Computed values

We ran r2SCAN on MgPd5 (Cmmm) and found that its states at the Fermi level is 1.01 per eV per atom.